Computed values

r2SCAN+rVV10 run on wurtzite-phase Al0.67Sc0.33N(0001) layer between two palladium (001) contacts held at the same potential, 8 cation monolayers, ordered supercell with zigzag chains of the less abundant cation, fcc Pd strained to match the film in-plane, atomically abrupt single-domain model, interface at the tail of P (remark: not checked against measurements; the electrode is strained by up to 6.7%; an electrode reconstructed) finished: N_contacts/A for Sc(film)–Pd(electrode) = 13.3 per nm², shortest Sc(film)–Pd(electrode) distance = 2.72 angstrom, mean separation of film Sc and electrode Pd atoms in contact across the interface = 3.17 angstrom